- Mg2MnWO6 (space group R3): r2SCAN+U, at 300 K with vibrations mean atomic volume at T = 300 K including lattice vibrations from r2SCAN with a Hubbard U correction 11.02 Å³ per atom